Computed values

* Ca3Cd2Tl in Cmmm: r2SCAN interband ε2 (3 eV) 5.9, interband ε2 (5 eV) 3.5
* SrMg₄Au₂ in P4₂/mnm: r2SCAN unscreened plasma energy of free electrons 4.68 eV, least unscreened plasma energy over polarisations 4.17 eV, lowest plasmon 9.41 eV, plasmonic quality −ε1/ε2 at 633 nm 1.1, sunlight absorbed by an opaque piece 25 %, daylight through a 10 nm film 27 %
* SrIrIn₆ in P4/mmm: r2SCAN mean Bader charge (Sr) 1.38 e, mean Bader charge (Ir) -1.34 e, mean Bader charge (In) -0.01 e
* TlZn₄Sb₃O₁₂ in R3: r2SCAN electron effective mass 0.78 m_e
* S in P3₂21: r²SCAN+rVV10 shifted to the HSE06 gap refractive index at long wavelengths 2.35, electronic permittivity 5.54, refractive index at 589 nm 2.50, birefringence at long wavelengths 0.660, birefringence at 589 nm 0.793, Abbe number 12 [expt.: S (Fddd): refractive index 2.038 (native sulphur); S (sulphur, Fddd): size of the birefringence 0.287 (at 589 nm, gamma minus alpha)]
* Sr₂CuSbS₅ in Cmc2₁: r2SCAN bulk modulus 47 GPa
* NaAuS₄O₁₄ in P2₁/c: r2SCAN electron density of states mass 25 m_e, effective density of conduction states at 300 K 3.2e+21 per cm³, distance to the next conduction band 0.00 eV, hole mass 11 m_e, hole density of states mass 7.8 m_e, effective density of valence states at 300 K 5.4e+20 per cm³
* Zr₂Nb₄Au₃C₃ in C2/c: r2SCAN mean Bader basin volume (Zr) 13.4 Å³, mean Bader basin volume (Nb) 13.1 Å³, mean Bader basin volume (Au) 23.6 Å³, mean Bader basin volume (C) 12.3 Å³
* Hf₅ZrN₆ in C2/m: r2SCAN unscreened plasma energy of free electrons 7.80 eV, least unscreened plasma energy over polarisations 7.58 eV, lowest plasmon 3.51 eV, width of clear window above plasmon 0.05 eV, plasmonic quality −ε1/ε2 at 633 nm 9.4, sunlight absorbed by an opaque piece 9 %
* Y₇RuBr₁₂ in R3̄: r²SCAN+rVV10 plasma frequency 0.72 eV, rms Fermi velocity 1.81 ×10⁵ m/s, resistivity times mean free path 177 ×10⁻¹⁶ Ω m², lowest plasma frequency 0.59 eV, highest plasma frequency 0.78 eV, resistivity times mean free path along best axis 153 ×10⁻¹⁶ Ω m²
* TiCo2Zn in P4/mmm: r²SCAN + spin-orbit coupling orbital moments (spins along c, Co) 0.039 μB, orbital moments (spins along a, Co) 0.043 μB
* CoRuSe2 in P-4m2: r²SCAN+rVV10 mean Bader charge (Co) 0.33 e, mean Bader charge (Ru) 0.21 e, mean Bader charge (Se) -0.27 e